First-principles data

We ran r²SCAN on TaMnPt14 in P4/mmm and found that its Ta 5d PDOS at EF (states/eV/Ta atom) is 0.44, its Mn 3d PDOS at EF (states/eV/Mn atom) is 0.30 and its Pt 5d PDOS at EF (states/eV/Pt atom) is 1.06.
We ran r²SCAN on alpha-titanium in #194 and found that its Ti 3d PDOS at EF (states/eV/Ti atom) is 0.73.
We ran r²SCAN on YMg₂Ir intermetallic in #62 and found that its Y 4d PDOS at EF (states/eV/Y atom) is 0.93 and its Ir 5d PDOS at EF (states/eV/Ir atom) is 0.45.
When Pd₃Au₂Zn₄ intermetallic in #12 is calculated with r²SCAN, the Pd 4d PDOS at EF (states/eV/Pd atom) is 0.19, the Au 5d PDOS at EF (states/eV/Au atom) is 0.057 and the Zn 3d PDOS at EF (states/eV/Zn atom) is 0.007.
We ran r²SCAN on TiRhPtZn intermetallic in #216 and found that its Ti 3d PDOS at EF (states/eV/Ti atom) is 0.94, its Rh 4d PDOS at EF (states/eV/Rh atom) is 1.12, its Pt 5d PDOS at EF (states/eV/Pt atom) is 0.45 and its Zn 3d PDOS at EF (states/eV/Zn atom) is 0.008.
When the lanthanum gallium nitride La₃GaN in #74 is calculated with r2SCAN+rVV10, the La 5d PDOS at EF (states/eV/La atom) is 0.60, the La 4f PDOS at EF (states/eV/La atom) is 0.060, the Ga 4s PDOS at EF (states/eV/Ga atom) is 0.003, the Ga 4p PDOS at EF (states/eV/Ga atom) is 0.26 and the N 2p PDOS at EF (states/eV/N atom) is 0.036.
We ran r²SCAN on the yttrium tungsten nickel carbide Y₂W₄Ni₃C₃ in #15 and found that its Y 4d PDOS at EF (states/eV/Y atom) is 0.39, its W 5d PDOS at EF (states/eV/W atom) is 0.72, its Ni 3d PDOS at EF (states/eV/Ni atom) is 0.69 and its C 2p PDOS at EF (states/eV/C atom) is 0.12.
When Zr₂WZn intermetallic in #123 is calculated with r²SCAN, the Zr 4d PDOS at EF (states/eV/Zr atom) is 0.83, the W 5d PDOS at EF (states/eV/W atom) is 0.87 and the Zn 3d PDOS at EF (states/eV/Zn atom) is 0.018.
When MgCuAl intermetallic in #69 is calculated with r²SCAN, the Cu 3d PDOS at EF (states/eV/Cu atom) is 0.058 and the Al 3p PDOS at EF (states/eV/Al atom) is 0.31.
When Sc₃Zn₃Ga intermetallic in #44 is calculated with r²SCAN, the Sc 3d PDOS at EF (states/eV/Sc atom) is 1.01, the Zn 3d PDOS at EF (states/eV/Zn atom) is 0.015, the Ga 4s PDOS at EF (states/eV/Ga atom) is 0.012 and the Ga 4p PDOS at EF (states/eV/Ga atom) is 0.26.
We ran r²SCAN on SnHf₄SiC₂ in #187 and found that its Hf 5d PDOS at EF (states/eV/Hf atom) is 0.41, its Sn 5s PDOS at EF (states/eV/Sn atom) is 0.010, its Sn 5p PDOS at EF (states/eV/Sn atom) is 0.12, its Si 3p PDOS at EF (states/eV/Si atom) is 0.27 and its C 2p PDOS at EF (states/eV/C atom) is 0.042.
When LaAu2Al4 in Pnma is calculated with r²SCAN, the La 5d PDOS at EF (states/eV/La atom) is 0.42, the La 4f PDOS at EF (states/eV/La atom) is 0.084, the Au 5d PDOS at EF (states/eV/Au atom) is 0.042 and the Al 3p PDOS at EF (states/eV/Al atom) is 0.19.
When YTiAu₄ intermetallic in #123 is calculated with r²SCAN, the Y 4d PDOS at EF (states/eV/Y atom) is 0.33, the Ti 3d PDOS at EF (states/eV/Ti atom) is 1.16 and the Au 5d PDOS at EF (states/eV/Au atom) is 0.036.
When CaRuO3 in P6322 is calculated with r²SCAN, the Ca 3d PDOS at EF (states/eV/Ca atom) is 0.026, the Ru 4d PDOS at EF (states/eV/Ru atom) is 0.95 and the O 2p PDOS at EF (states/eV/O atom) is 0.13.
We ran r²SCAN on the gallium chromium vanadium selenide GaCr₃VSe₈ in #160 and found that its Ga 4s PDOS at EF (states/eV/Ga atom) is 0.024, its Ga 4p PDOS at EF (states/eV/Ga atom) is 0.035, its Cr 3d PDOS at EF (states/eV/Cr atom) is 0.18, its V 3d PDOS at EF (states/eV/V atom) is 2.04 and its Se 4p PDOS at EF (states/eV/Se atom) is 0.17.
When Ac4SiS3 in I4/mmm is calculated with r2SCAN+rVV10, the Ac 6d PDOS at EF (states/eV/Ac atom) is 0.51, the Ac 5f PDOS at EF (states/eV/Ac atom) is 0.095, the Si 3p PDOS at EF (states/eV/Si atom) is 0.24 and the S 3p PDOS at EF (states/eV/S atom) is 0.040.